DFT results

According to HSE, an O vacancy near the interface of HfO2/SiO2 on Si(110) (0.1 Å into the amorphous HfO2 from interface 2, the first interface of SiO2 with HfO2, at a site bonded to 2 Hf + 1 Si) (remark: one site in one model; a nearby site is lower; a lower state of another sort isn't counted; a lower structure may be missing; this method missed its lab check) has a thermodynamic charge-state transition energy (+2/+1) from the top of the silicon valence band of 0.42 eV, a distance of the (+2/+1) trap level below EC of Si of 0.71 eV, a trap energy ET − EV for the +2/+1 transition, with respect to the a-SiO2 valence band of 4.13 eV, an E_CBM(a-SiO2) − ε(+2/+1) of 3.34 eV, a trap energy ET − EV for the +2/+1 transition, with respect to the a-HfO2 valence band of 3.27 eV and an E_CBM(a-HfO2) − ε(+2/+1) of 2.29 eV.

According to HISS, a near-interface O vacancy in interface model 3 of SiO2 on Si(001) (0.4 Å into the amorphous SiO2 from interface 1, at a site bonded to 2 Si) (remark: one site in one model; one charge is only metastable; the same calculation in HSE06 missed its lab check) has a thermodynamic charge-state transition energy (+2/0) from the top of the silicon valence band of -0.99 eV and a thermodynamic charge-state transition energy (+1/0) from the top of the silicon valence band of -2.36 eV.